First-principles data

Q: What does DFT (r2SCAN) give for GaAl₂P₃ (#9) (remark: doubtful)?
A: The effective mass of electrons is 0.33 m_0.

Task: estimate the DFT (r2SCAN) result for La₂Pt₈NiPd (#191) (+2% biaxial strain in (101̄0), no Poisson relaxation).
Answer: ⟨dNN⟩ 2.738 angstrom, smallest first-neighbour distance of palladium 2.755 angstrom and maximum first-shell Pd–neighbour separation r_max 2.770 angstrom

Q: What does r²SCAN+rVV10 give for TiPt3S8 (C2/m)?
A: The average volume per atom is 19.3 Å³/atom.

Task: estimate the DFT (r2SCAN) result for Ti2VIr2CoAl2 (I-4).
Answer: average volume per atom 14.0 Å³/atom

Task: estimate the hybrid DFT (HSE06) result for Rb₂ScSbTe₄ (#10).
Answer: computed bandgap energy 1.66 eV

Task: estimate the DFT (PBEsol) result for CsTlIn₂ICl₃ (#1) (P1 chemical order, 45% hetero-pairs).
Answer: transverse acoustic velocity vT in polycrystalline form 1.017 km/s and Debye temperature from elastic wave velocities 104.0 K

Q: What does DFT (LDA) give for CsNa₂TaSe₃O (#8) (at 2 gigapascals)?
A: The directionally averaged hole effective mass (harmonic mean) is 1.030 m_0.

Q: What does r²SCAN+rVV10 give for Ta3NbW2Co2 (Pmm2) (on the lattice of Ta3NbW2Ru2)?
A: The N(E) within ~0.2 eV of EF is 0.711 states/eV per atom, the spin polarization near the Fermi level is 45.08 % and the maximum spin magnetic moment on a single atom is 1.616 μ_B.